Simulation summary

Task: estimate the RPBE on r2SCAN+rVV10 geometries result for one Ta atom on a free-standing 1H-WSe2 monolayer with a top-bottom Se vacancy pair at the closest possible separation (remark: not checked against measurements; leaving the opening costs more).
Answer: barrier to cross the sheet from its landing position 2.38 eV

Q: What does r2SCAN+rVV10 on rev-vdW-DF2 geometries give for one Hf atom on a perfect, vacancy-free 1H-TaS2 ML sheet (freestanding) (remark: not checked against measurements; noisy, as this method makes the sheet falsely magnetic)?
A: The barrier to cross the sheet from its landing position is 3.75 eV.

Task: estimate the RPBE on r2SCAN+rVV10 geometries result for lone chromium atom on a free-standing one-layer GaS membrane with one missing S atom in the top face (remark: not checked against measurements; a trap on the path costs more to leave; from below, a trap on the path costs more to leave).
Answer: penetration barrier from above, relative to the landing site 2.01 eV and Ea for penetration of the sheet from below, from the landing site 1.29 eV

Q: What does r2SCAN+rVV10 give for one Li atom on unsupported monolayer h-BN with a hole formed by removing one N and its three neighbours, its 6 rim atoms replaced with O (remark: not checked against measurements; the atom falls into the opening, which then holds it; leaving the opening costs more)?
A: The barrier to cross the sheet from its landing position is 0.00 eV.

Q: What does HSE06+rVV10 on r2SCAN+rVV10 geometries give for single Ag atom on freestanding graphene with a V3 defect (remark: not checked against measurements; a trap on the path costs more to leave; leaving the opening costs more)?
A: The barrier to cross the sheet from its landing position is 0.05 eV.

Task: estimate the RPBE on r2SCAN+rVV10 geometries result for Ag adatom on free-standing O-doped 1H-WSe2 monolayer (one upper-face Se replaced by O) (remark: not checked against measurements).
Answer: penetration barrier from above, relative to the landing site 5.08 eV and Ea for penetration of the sheet from below, from the landing site 5.14 eV

Task: estimate the r2SCAN+rVV10 result for isolated ruthenium atom on a free-standing hexagonal BN monolayer with a quadruple vacancy, formed by removing one N atom and the three atoms bonded to it (remark: not checked against measurements; the atom falls into the opening, which then holds it; leaving the opening costs more).
Answer: barrier to cross the sheet from its landing position 0.00 eV

Q: What does r2SCAN+rVV10 give for one Nb atom on free-standing monolayer 1H-WSe2 with one W vacancy (remark: not checked against measurements; a trap on the path costs more to leave; from below, a trap on the path costs more to leave; leaving the opening costs more)?
A: The penetration barrier from above, relative to the landing site is 0.01 eV and the Ea for penetration of the sheet from below, from the landing site is 0.01 eV.

Q: What does rev-vdW-DF2 on r2SCAN+rVV10 geometries give for single Fe adatom on a free-standing pristine 1T-TiS2 monolayer (remark: not checked against measurements)?
A: The barrier to cross the sheet from its landing position is 1.91 eV.

Q: What does r2SCAN+rVV10 give for Mn adatom on free-standing DV-graphene with 4 rim C atoms exchanged for O (remark: not checked against measurements; assumes that the spin changes freely)?
A: The barrier to cross the sheet from its landing position is 1.09 eV.

Q: What does rev-vdW-DF2 on r2SCAN+rVV10 geometries give for single Pb adatom on a free-standing pristine 1T-TiS2 monolayer (remark: not checked against measurements)?
A: The barrier to cross the sheet from its landing position is 4.74 eV.

Q: What does rev-vdW-DF2 on r2SCAN+rVV10 geometries give for one Ru atom on free-standing monolayer 1H-WSe2 with two neighbouring empty Se columns (remark: not checked against measurements; assumes that the spin changes freely; leaving the opening costs more)?
A: The barrier to cross the sheet from its landing position is 0.09 eV.

Task: estimate the HSE06+rVV10 on r2SCAN+rVV10 geometries result for Sc adatom on free-standing graphene with a tetravacancy (one C and its three nearest neighbours removed) (remark: not checked against measurements; a trap on the path costs more to leave; leaving the opening costs more).
Answer: barrier to cross the sheet from its landing position 0.20 eV

Q: What does RPBE on r2SCAN+rVV10 geometries give for one Bi atom on free-standing monolayer h-BN with a 21.8° tilt boundary of pentagons and heptagons, with B-B bonds (remark: not checked against measurements; assumes that the spin changes freely)?
A: The penetration barrier from above, relative to the landing site is 7.13 eV and the Ea for penetration of the sheet from below, from the landing site is 7.13 eV.

Q: What does RPBE on r2SCAN+rVV10 geometries give for one Li atom on free-standing graphene with a divacancy whose 4 rim atoms each carry one H (remark: not checked against measurements)?
A: The barrier to cross the sheet from its landing position is 0.48 eV.

Q: What does RPBE on r2SCAN+rVV10 geometries give for one Ca atom on free-standing pristine hexagonal bilayer SiO2 (remark: not checked against measurements)?
A: The barrier to cross the sheet from its landing position is 1.74 eV.

Task: estimate the r2SCAN+rVV10 result for single Ca adatom on a free-standing pristine 1T-SnS2 monolayer (remark: not checked against measurements; a trap on the path costs more to leave).
Answer: barrier to cross the sheet from its landing position 2.12 eV

Q: What does HSE06+rVV10 on r2SCAN+rVV10 geometries give for one Mo atom on a free-standing 1H-WS2 monolayer with a top-bottom S vacancy pair at the closest possible separation (remark: not checked against measurements; assumes that the spin changes freely)?
A: The barrier to cross the sheet from its landing position is 3.44 eV.

Q: What does rev-vdW-DF2 on r2SCAN+rVV10 geometries give for single Pb atom on freestanding 1H-WS2 monolayer with two adjacent S column vacancies (four S atoms missing) (remark: not checked against measurements)?
A: The barrier to cross the sheet from its landing position is 4.49 eV.

Task: estimate the rev-vdW-DF2 on r2SCAN+rVV10 geometries result for one Pd atom on free-standing pristine graphene (remark: not checked against measurements).
Answer: barrier to cross the sheet from its landing position 9.86 eV

Q: What does rev-vdW-DF2 on r2SCAN+rVV10 geometries give for W adatom on free-standing DV-graphene with 4 rim C atoms exchanged for N (remark: not checked against measurements; leaving the opening costs more)?
A: The barrier to cross the sheet from its landing position is 0.56 eV.

Q: What does r2SCAN+rVV10 on rev-vdW-DF2 geometries give for one Na atom on free-standing monolayer 1H-NbS2 with two S vacancies, one in each face and as close as they can be (remark: not checked against measurements; a trap on the path costs more to leave; noisy, as this method makes the sheet falsely magnetic)?
A: The barrier to cross the sheet from its landing position is 3.07 eV.

Q: What does RPBE on r2SCAN+rVV10 geometries give for one Bi atom on a perfect, vacancy-free 1H-WSe2 ML sheet (freestanding) (remark: not checked against measurements; assumes that the spin changes freely)?
A: The barrier to cross the sheet from its landing position is 7.09 eV.

Q: What does rev-vdW-DF2 give for one Na atom on a free-standing 1H-TaS2 monolayer with a top-bottom S vacancy pair at the closest possible separation (remark: not checked against measurements)?
A: The barrier to cross the sheet from its landing position is 3.24 eV.